{"formula": "Si3Ge(110) [P-4m2] [diamond structure (100)]/BaTe2(101) [I4/mcm] heterojunction", "xc": "r2SCAN+rVV10 with HSE06 band edges", "valence-band edge of the film above that of the substrate [eV]": 0.173, "conduction-band edge of the film above that of the substrate [eV]": -0.0821}